Computed values

When a slab model of the monoclinic Hf0.5Zr0.5O2 (001) surface (P21/c, free-standing, 4 cation layers) (Hf planes alternating with Zr planes, H2O coverage: 2 per 27 Å² cell on each face) is calculated with r2SCAN+rVV10 (remark: the same calculation in HSE06 missed its lab check; sensitive to the arrangement of H; the k-mesh can miss a band edge), the ionization energy from the bulk VBM at the surface with the higher vacuum level is 6.42 eV and the ionisation energy I from bulk E_v at the face with lower E_vac is 6.24 eV.
We ran transition-state theory on HSE06-D3(BJ)//r2SCAN+rVV10 on the reaction MoOF3* + H2 → MoHOF2* + HF on N-bound MoOF3 fragment from the reaction of MoOF4 with surface N-H (byproduct HF) on amorphous Si3N4 having 4.3 NH2 and 4.3 NH per nm² (cell footprint 1.16 nm², gas pressure set to 10 Pa) (remark: not checked against measurements; its edge-sharing tetrahedra may be unusually reactive; one patch of a glass that a learned potential made; the slab has a lower form; with estimated vibrations) and found that its Arrhenius activation energy of the gaseous product's desorption step, 250 °C is 0.41 eV and its 250 °C desorption rate constant of the gaseous product, as log10(k/s⁻¹) is 12.2.
When the gas-phase reaction MoO2Br2 + Si(OCH3)(OSiH3)3 → MoO2(OSi(OSiH3)3)Br + CH3Br (second reactant: a molecular model of a methoxy group; surface modeled: silica) is calculated with transition-state theory with Eckart tunneling on ωB97M-V//ωB97X-D3(BJ) (remark: not checked against measurements), the log10 of the reaction efficiency k/k_coll at 100 °C in the high-pressure limit is -34.7, the log10 of the reaction efficiency k/k_coll at 200 °C in the high-pressure limit is -29.0, the log10 of the reaction efficiency k/k_coll at 300 °C in the high-pressure limit is -25.3 and the log10 of the reaction efficiency k/k_coll at 400 °C in the high-pressure limit is -22.6.
We ran transition-state theory on optB88-vdW//r2SCAN+rVV10 on the reaction Hf(NMe2)4 → C8H23HfN4* + H* (by C-H scission; Hf(NMe2)4 = tetrakis(dimethylamido)hafnium) at a full inhibitor layer of ethanethiol (bound by EtSH → C2H5S* + ½ H2; 6.3 per nm²), less one molecule per cell, on bare Ru(0001) (1.57 nm² cell, gas at 10 Pa) (remark: not checked against measurements; a product has no bond to the surface, and might desorb; assumes that the H is carried off; with estimated vibrations) and found that its log10 of the site-normalised net rate (s⁻¹) at 150 °C, parallel reactions not considered is -17.7, its log10 of the site-normalised net rate (s⁻¹) at 250 °C, parallel reactions not considered is -15.6 and its log10 of the site-normalised net rate (s⁻¹) at 350 °C, parallel reactions not considered is -14.2.
We ran HSE06 on r2SCAN geometries on interstitially incorporated Ga in amorphous AlN (ground-state site in each structural model, averaged over models) (remark: not checked against measurements; a learned potential made the glass; charge or spin leaves the guest in some cells) and found that its charge-state transition level (0/+) referenced to the VBM is 2.86 eV.
When a Nb-on-Si substitution in α-quartz SiO2 (space group #154) (spin-polarized, total moment 1 μB at charge state 0 and 2 μB at charge state -1) is calculated with DFT-HSE06, the charge-state transition level (−/0) referenced to the VBM is 6.74 eV and the charge-state transition level (−/0) under the CBM is 1.08 eV.
When RuCp2 adsorbed on hydroxylated wurtzite ZnO(10-10), with 3.0 terminal OH, 3.0 bridging OH and 3.0 H2O per nm² (non-dissociative adsorption, θ = 0.75 nm⁻²) is calculated with r2SCAN+rVV10, the shortest nonbonded Ru···H distance between adsorbate Ru and surface H is 2.98 Å and the largest-magnitude change in Ru-C bond length on adsorption (signed) is 0.017 Å.
When the reaction Ru(tmm)(CO)3 → Ru(tmm)(CO)2* + CO (Ru(tmm)(CO)3 = tricarbonyl(trimethylenemethane)ruthenium) at a full inhibitor layer of acetic acid (bound by AcOH + OH* → C2H3O2* + H2O; 3.9 per nm²) on amorphous Ta2O5 with 4.7 OH per 100 Å² of surface (cell footprint 1.27 nm²) is calculated with rev-vdW-DF2//r2SCAN+rVV10 (remark: not checked against measurements; an unconfirmed saddle; one patch of a glass that a learned potential made; the reference layer relaxed to a lower form; the slab has a lower form), the transition-state energy relative to the separated reactants is 1.15 eV, the ΔE‡ (from the adsorbed state) is 1.80 eV and the transition-state destabilization by the inhibitor (positive if raised), inhibited minus uninhibited surface at their respective best sites is 0.27 eV.